Simulation summary

Compound & Space group & Case & Functional & Energy of a vacancy of Mg with the RPA's correction [eV] \\
\hline
rock-salt MgS & Fm-3m, No. 225 & neutral Va_Mg & r²SCAN with the RPA's correction & 6.28 \\
GeMg2O4 & Fd-3m, No. 227 & neutral Va_Mg & r²SCAN with the RPA's correction & 10.15 \\